Calculated properties

[PBEsol] mixed-valence perovskite AuCl3Cs, uniaxial strain ε = +1.6% along [001]: average strain perpendicular to the loading direction = -0.146 %
[PBE] Al2AsGaP2 [P3m1], uniaxial strain ε = -1% along [11-20]: average strain perpendicular to the loading direction = 0.236 %
[r2SCAN] stannite CdCu2Se4Sn, uniaxial strain ε = +2% along [110]: average strain perpendicular to the loading direction = -0.667 %
[PBEsol] CuGa5Se8 [P-42m], -2.4% uniaxial strain along [110]: average strain perpendicular to the loading direction = 0.549 %
[r2SCAN] CN3V4 [P3m1], uniaxial strain ε = -1.5% along [11-20]: average strain perpendicular to the loading direction = 0.521 %
[r2SCAN] Hf2Mo3N6W [P3m1], uniaxial strain ε = +1.6% along [0001]: average strain perpendicular to the loading direction = -0.444 %
[PBE] Mn6Sn6Y [P6/mmm], uniaxial strain ε = -1.2% along [0001]: average strain perpendicular to the loading direction = 0.194 %
[PBEsol] BiCl6Li [R-3], uniaxial strain ε = -1% along [0001]: average strain perpendicular to the loading direction = 0.429 %
[PBEsol] Zr4CN2 [I4/mmm], +3% uniaxial strain along [110]: average strain perpendicular to the loading direction = -0.917 %
[PBE] beta-Ge3N4, uniaxial strain ε = +0.8% along [0001]: average strain perpendicular to the loading direction = -0.156 %
[PBE] Na4LiBr5 [I4/mmm], -0.5% uniaxial strain along [001]: average strain perpendicular to the loading direction = 0.114 %
[PBEsol] Ga5InN8Sc2 [P-42m], uniaxial strain ε = +1% along [001]: average strain perpendicular to the loading direction = -0.388 %
[PBE] MgSiO3 [R3c], +3% uniaxial strain along [0001]: average strain perpendicular to the loading direction = -0.446 %
[PBEsol] HfN [P63/mmc], uniaxial strain ε = +1.2% along [0001]: average strain perpendicular to the loading direction = -0.227 %
[PBEsol] BaCl2 [P-62m], uniaxial strain ε = -3% along [0001]: average strain perpendicular to the loading direction = 0.885 %
[PBEsol] 2H-GeSi, uniaxial strain ε = -2.4% along [11-20]: average strain perpendicular to the loading direction = 0.437 %
[PBE] As2MoRbRu [I-4m2], uniaxial strain ε = +0.8% along [110]: average strain perpendicular to the loading direction = -0.314 %
[PBEsol] ThFe4Al8 [I4/mmm], +1.5% uniaxial strain along [110]: average strain perpendicular to the loading direction = -0.331 %
[PBEsol] C2WZr [P-6m2], uniaxial strain ε = +1.2% along [1-100]: average strain perpendicular to the loading direction = -0.250 %
[PBE+D3(BJ)] S4SnV [P-3m1], uniaxial strain ε = +2% along [1-100]: average strain perpendicular to the loading direction = -0.596 %
[PBEsol] Ge5Si4Sn [I-4m2], uniaxial strain ε = -0.5% along [110]: average strain perpendicular to the loading direction = 0.143 %
[PBE] Co6Ge6Hf [P6/mmm], uniaxial strain ε = -2.4% along [1-100]: average strain perpendicular to the loading direction = 0.554 %
[PBEsol] AgCl6Li5 [P-3m1], uniaxial strain ε = -3% along [1-100]: average strain perpendicular to the loading direction = 0.825 %
[rev-vdW-DF2] ScGe2SbTe5 [P3m1], +2.4% uniaxial strain along [11-20]: average strain perpendicular to the loading direction = -0.650 %
[PBEsol] rutile (O2Ti), uniaxial strain ε = +0.75% along [001]: average strain perpendicular to the loading direction = -0.258 %
[PBEsol] InN2Sc [R-3m], uniaxial strain ε = -3% along [0001]: average strain perpendicular to the loading direction = 0.667 %
[PBE] K2TaNbO6 [P4/mmm], +2.4% uniaxial strain along [001]: average strain perpendicular to the loading direction = -0.362 %
[PBE] HfLi2O6W [R3], uniaxial strain ε = -4.5% along [0001]: average strain perpendicular to the loading direction = 1.442 %
[r2SCAN] ZrWMo4N6 [P3m1], -3% uniaxial strain along [1-100]: average strain perpendicular to the loading direction = 0.749 %
[PBEsol] hexagonal InGaO3 [P63/mmc], +0.5% uniaxial strain along [0001]: average strain perpendicular to the loading direction = -0.153 %
[PBEsol] Ga4PbSi [R3m], uniaxial strain ε = +1% along [0001]: average strain perpendicular to the loading direction = -0.359 %
[rev-vdW-DF2] W4S7Se [P3m1], -3% uniaxial strain along [11-20]: average strain perpendicular to the loading direction = 0.537 %